Calculated properties

When Mo2CuB2 in Immm, #71 is calculated with r²SCAN+SOC, the D(E) averaged from about 0.2 eV below to about 0.2 eV above EF is 0.351 states/eV per atom. We ran r2SCAN on PtCdAgZn in P4mm, #99 (cell parameters taken from PtAuAgZn) and found that its D(E) averaged from about 0.2 eV below to about 0.2 eV above EF is 0.285 states/eV per atom, its Drude plasma energy ħω_p averaged over directions is 7.115 eV, its unscreened plasma energy in the basal plane is 6.928 eV, its c-axis Drude plasma frequency is 7.474 eV, its directionally averaged resistivity–mean free path product is 10.71 10⁻¹⁶ Ω m² and its in-plane ρλ product is 10.85 10⁻¹⁶ Ω m². We ran SCAN on TaPd in P4/nmm, #129 (+1.6% uniaxial deformation along [100], cell otherwise fixed) and found that its D(E) averaged from about 0.2 eV below to about 0.2 eV above EF is 0.504 states/eV per atom, its average Fermi velocity is 4.904 10⁵ m/s, its E(ε) − E(0) is 3.452 meV/atom and its uniaxial stress (tension positive) is 4.328 GPa. When zirconium(IV) telluride in R-3m, #166 is calculated with LDA, the D(E) averaged from about 0.2 eV below to about 0.2 eV above EF is 0.318 states/eV per atom. When VNi2Ga in P4/mmm is calculated with HISS, the D(E) averaged from about 0.2 eV below to about 0.2 eV above EF is 0.620 states/eV per atom and the average Fermi velocity is 3.975 10⁵ m/s. When Nb2WMo4 in R3m, #160 is calculated with HSE06, the D(E) averaged from about 0.2 eV below to about 0.2 eV above EF is 0.372 states/eV per atom. We ran AM05 on LaPd2Ga in R-3m (on the lattice of LaNi2Ga) and found that its D(E) averaged from about 0.2 eV below to about 0.2 eV above EF is 0.558 states/eV per atom and its average Fermi velocity is 5.057 10⁵ m/s. When Ba2MnO3 in Immm, #71 (cell parameters taken from Sr2MnO3) is calculated with HSE06, the D(E) averaged from about 0.2 eV below to about 0.2 eV above EF is 0.084 states/eV per atom, the spin polarisation near the Fermi level is 38.39 % and the max. atomic spin moment ms is 3.041 Bohr magnetons. When Ca2Ni in I4/mcm, #140 (cell parameters taken from Ca2Rh) is calculated with LDA, the D(E) averaged from about 0.2 eV below to about 0.2 eV above EF is 0.668 states/eV per atom. When SrNiRuGe2 in I-4m2 (+3% biaxial strain in the (001) plane, other dimensions held) is calculated with r2SCAN, the D(E) averaged from about 0.2 eV below to about 0.2 eV above EF is 0.457 states/eV per atom, the E(ε) − E(0) is 24.22 meV/atom and the mean in-plane stress σ∥ (positive = tensile) is 6.244 GPa. We ran PBEsol on LuPt in Cmcm, #63 and found that its D(E) averaged from about 0.2 eV below to about 0.2 eV above EF is 0.621 states/eV per atom, its average Fermi velocity is 5.140 10⁵ m/s, its Drude plasma energy ħω_p averaged over directions is 5.184 eV and its directionally averaged resistivity–mean free path product is 11.27 10⁻¹⁶ Ω m². When HfNb5Pd2 in Immm, #71 (-1% isotropic strain within the (100) plane) is calculated with r2SCAN, the D(E) averaged from about 0.2 eV below to about 0.2 eV above EF is 0.977 states/eV per atom, the E(ε) − E(0) is 1.136 meV/atom and the mean in-plane stress σ∥ (positive = tensile) is -1.266 GPa. When Zr2SSeTe2 in P3m1 (+1.6% uniaxial strain along [11-20]) is calculated with LAK, the D(E) averaged from about 0.2 eV below to about 0.2 eV above EF is 0.420 states/eV per atom. We ran HSE06 on Pb2SiGe3 in P3m1, #156 and found that its D(E) averaged from about 0.2 eV below to about 0.2 eV above EF is 0.072 states/eV per atom. We ran r2SCAN on HfPt2In in P4/mmm, #123 and found that its D(E) averaged from about 0.2 eV below to about 0.2 eV above EF is 0.437 states/eV per atom, its average Fermi velocity is 5.856 10⁵ m/s, its Drude plasma energy ħω_p averaged over directions is 5.001 eV, its unscreened plasma energy in the basal plane is 5.157 eV, its c-axis Drude plasma frequency is 4.673 eV and its directionally averaged resistivity–mean free path product is 13.04 10⁻¹⁶ Ω m². We ran r2SCAN on TaPbP in P4/nmm, #129 and found that its D(E) averaged from about 0.2 eV below to about 0.2 eV above EF is 0.408 states/eV per atom.